Simulation summary

At the N12 level, a film, in (101̄0) orientation, of Zr-Ga-Al compound Zr₆Ga₂Al (about 13 Å thick, orientation given in the ordered crystal's axes, with silicon in place of the outermost gallium) shows a DOS near EF (about ±0.2 eV) of 1.296 states/eV per atom.
According to PET-OMAD-S (machine-learned potential), a neutral vacant B site in SrRu₂BGe₂ [P4/mmm] (24-atom simulation cell, with respect to the elemental phases) has a defect formation energy of 0.17 eV.